r2SCAN on r2SCAN+rVV10 geometries predicts that a free-standing (001) film of 6 cation layers cut from polar orthorhombic (Pca21) HfO2 (polar axis c, 1×2 cell, with 2 × (OH⁻ added on the positive face and H⁺ added on the negative face), doped with 1 La for Hf and 1 interstitial H per 52 Å² cell, dopants in the outermost cation layer at the polarization's positive face) (remark: the same calculation in r2SCAN+rVV10 missed its lab check; includes a lasting rearrangement of the host) has a segregation energy from the film's middle (negative if favorable) of -1.937 eV per La.

PBEsol on r2SCAN+rVV10 geometries gives a freestanding Hf0.5Zr0.5O2 membrane with (001) faces and 6 cation layers, derived from the polar oIII polymorph (Pca2_1) (polar axis c, Hf and Zr in alternate planes, 1×2 cell, with 2 × (OH⁻ added on the positive face and H⁺ added on the negative face), doped with 2 La for Hf and 1 O vacancy per 53 Å² cell, dopants in the outermost cation layer at the polarization's positive face) (remark: the same calculation in r2SCAN+rVV10 missed its lab check; includes a lasting rearrangement of the host; the doped film is only metastable with the dopants in the middle) a segregation energy from the film's middle (negative if favorable) of -1.015 eV per La.